Simulation summary

formula	symmetry	case	theory	remark	result	measured
stannite Cu2CdSnS4	I-42m	-	B3LYP	doubtful	calculated maximum bandgap in the neighbourhood of the Fermi energy 1.271 eV	band gap 1.4 eV (tetragonal)
Rh4Pd3PtO8 (rhodium palladium platinum oxide)	R-3m	-	r2SCAN	-	volumetric mass density 9.086 g cm⁻³; average nearest-neighbor distance 2.006 Å; a 6.063 Å; cell length c 18.15 Å; average distance from Pd to its 2 nearest neighbors 2.000 Å; average distance from Pt to its 2 nearest neighbors 1.992 Å	-
GaAl2As3 (gallium aluminum arsenide)	Pmn21	-	LDA	-	electron effective mass m* 0.08 mₑ	-
ScTiAg4 intermetallic	P4/mmm	(101)-oriented surface, 12.8 Å film	HSE06	-	electron work function 4.15 eV	-